First-principles data

| Crystal | System | Functional | Remark | Result |
|---|---|---|---|---|
| a 4-atom Ti cluster on bare tetragonal W2N(001), of the β-Mo2N type | lowest flat-lying form | GGA-PBEsol | the surface is metastable, as it has a lower form | minimum intra-cluster Ti-Ti bond length 2.73 Å; minimum distance to surface N atoms 1.93 Å; total Bader charge of the cluster 2.66 e; net Hirshfeld spin moment of the cluster 0.0 Bohr magnetons; cluster–support adhesion energy, E_adh (gas-phase cluster fixed in the adsorbed geometry as reference, positive for binding) 15.57 eV |
| 2-atom Ti cluster supported on α-cristobalite SiO2(101) with a single-silanol density of 4.9 nm⁻² | minimum-energy surface-parallel geometry | r2SCAN+rVV10 | may include a change of the surface itself; an atom lies within the surface; the flat form isn't level | minimum intra-cluster Ti-Ti bond length 2.40 Å; minimum distance to surface O atoms 2.02 Å; total Bader charge of the cluster 2.14 e; net Hirshfeld spin moment of the cluster 1.7 Bohr magnetons; cluster–support adhesion energy, E_adh (gas-phase cluster fixed in the adsorbed geometry as reference, positive for binding) 3.12 eV |
| MgO(100)-supported Ti_6 cluster (bare support) | lowest-energy 3D or upright configuration | r2SCAN+rVV10 | the program warned about an electronic state | minimum intra-cluster Ti-Ti bond length 2.40 Å; minimum distance to surface O atoms 2.00 Å; total Bader charge of the cluster 0.10 e; net Hirshfeld spin moment of the cluster 2.1 Bohr magnetons; cluster–support adhesion energy, E_adh (gas-phase cluster fixed in the adsorbed geometry as reference, positive for binding) 5.50 eV |
| GaN(10-10)-supported Ti_2 cluster (bare support) | minimum-energy surface-parallel geometry | r2SCAN+rVV10 | - | minimum intra-cluster Ti-Ti bond length 3.29 Å; minimum distance to surface N atoms 1.95 Å; total Bader charge of the cluster 2.58 e; net Hirshfeld spin moment of the cluster 2.6 Bohr magnetons; cluster–support adhesion energy, E_adh (gas-phase cluster fixed in the adsorbed geometry as reference, positive for binding) 8.11 eV |
| 2-atom Ti nucleus on Ti(0001) (homoepitaxy) | minimum-energy surface-parallel geometry | GGA-PBEsol | includes a change of the slab's own moment; the program warned about an electronic state; the slab's magnetism may be an artefact | minimum intra-cluster Ti-Ti bond length 2.69 Å; minimum distance to surface Ti atoms 2.48 Å; net Hirshfeld spin moment of the cluster 1.1 Bohr magnetons; cluster–support adhesion energy, E_adh (gas-phase cluster fixed in the adsorbed geometry as reference, positive for binding) 7.99 eV |
| titanium cluster containing 5 atoms, supported on aluminum(111) | lowest-energy 3D or upright configuration | r2SCAN+rVV10 | - | minimum intra-cluster Ti-Ti bond length 2.54 Å; minimum distance to surface Al atoms 2.58 Å; net Hirshfeld spin moment of the cluster 2.6 Bohr magnetons; cluster–support adhesion energy, E_adh (gas-phase cluster fixed in the adsorbed geometry as reference, positive for binding) 9.35 eV |
| titanium cluster containing 6 atoms, supported on molybdenum(110) | lowest-energy 3D or upright configuration | r2SCAN+rVV10 | - | minimum intra-cluster Ti-Ti bond length 2.45 Å; minimum distance to surface Mo atoms 2.35 Å; total Bader charge of the cluster 3.02 e; net Hirshfeld spin moment of the cluster 3.2 Bohr magnetons; cluster–support adhesion energy, E_adh (gas-phase cluster fixed in the adsorbed geometry as reference, positive for binding) 18.63 eV |
| Ti_6 cluster on a 1T-HfS2 monolayer | lowest-energy 3D or upright configuration | r2SCAN+rVV10 | the program warned about an electronic state | minimum intra-cluster Ti-Ti bond length 2.48 Å; minimum distance to surface S atoms 2.28 Å; total Bader charge of the cluster 4.90 e; net Hirshfeld spin moment of the cluster 1.6 Bohr magnetons; cluster–support adhesion energy, E_adh (gas-phase cluster fixed in the adsorbed geometry as reference, positive for binding) 13.92 eV |
| titanium cluster containing 3 atoms, supported on cobalt(0001) | minimum-energy surface-parallel geometry | RPBE | - | minimum intra-cluster Ti-Ti bond length 3.16 Å; minimum distance to surface Co atoms 2.16 Å; total Bader charge of the cluster 2.55 e; net Hirshfeld spin moment of the cluster 2.1 Bohr magnetons; cluster–support adhesion energy, E_adh (gas-phase cluster fixed in the adsorbed geometry as reference, positive for binding) 11.16 eV |
| 3-atom Ti cluster on TiN(111) capped by 1 ML F occupying the N sites of the following layer | most stable structure found, including reactions with the surface | r2SCAN+rVV10 | it reacts with the surface, and a lower structure may well be missing; an idealized termination | minimum intra-cluster Ti-Ti bond length 2.63 Å; minimum distance to surface F atoms 1.95 Å; total Bader charge of the cluster 2.70 e; net Hirshfeld spin moment of the cluster 0.8 Bohr magnetons; cluster–support adhesion energy, E_adh (gas-phase cluster fixed in the adsorbed geometry as reference, positive for binding) 8.09 eV |
| 3-atom Ti cluster on bare NiSi(010), in the setting Pnma, whose b is the shortest axis | most stable structure found, including reactions with the surface | r2SCAN+rVV10 | may include a change of the surface itself; it reacts with the surface, and a lower structure may well be missing; the thin slab distorts; the surface is metastable, as it has a lower form | minimum intra-cluster Ti-Ti bond length 2.76 Å; minimum distance to surface Ni atoms 2.44 Å; total Bader charge of the cluster 3.87 e; net Hirshfeld spin moment of the cluster 1.4 Bohr magnetons; cluster–support adhesion energy, E_adh (gas-phase cluster fixed in the adsorbed geometry as reference, positive for binding) 15.27 eV |
| Ti_3/(2×2)-O/Ru(0001) (θ_O = 0.25 ML, O at hcp sites) | most stable structure found, including reactions with the surface | r2SCAN+rVV10 | it reacts with the surface, and a lower structure may well be missing; the slab's magnetism may be an artefact | minimum intra-cluster Ti-Ti bond length 2.83 Å; minimum distance to surface O atoms 1.77 Å; total Bader charge of the cluster 5.34 e; net Hirshfeld spin moment of the cluster 0.0 Bohr magnetons; cluster–support adhesion energy, E_adh (gas-phase cluster fixed in the adsorbed geometry as reference, positive for binding) 20.11 eV |
| titanium cluster containing 6 atoms, supported on tantalum(110) | lowest-energy 3D or upright configuration | r2SCAN+rVV10 | - | minimum intra-cluster Ti-Ti bond length 2.48 Å; minimum distance to surface Ta atoms 2.48 Å; total Bader charge of the cluster 2.24 e; net Hirshfeld spin moment of the cluster 2.0 Bohr magnetons; cluster–support adhesion energy, E_adh (gas-phase cluster fixed in the adsorbed geometry as reference, positive for binding) 17.85 eV |
| a 3-atom Ti cluster on θ-TaN(0001), with a full layer of NH in the places of the next N | lowest form found, including any reaction with the surface | GGA-PBEsol | it reacts with the surface, and a lower structure may well be missing; an idealized termination | minimum intra-cluster Ti-Ti bond length 2.88 Å; minimum distance to surface H atoms 1.78 Å; total Bader charge of the cluster 5.24 e; net Hirshfeld spin moment of the cluster 0.0 Bohr magnetons; cluster–support adhesion energy, E_adh (gas-phase cluster fixed in the adsorbed geometry as reference, positive for binding) 18.69 eV |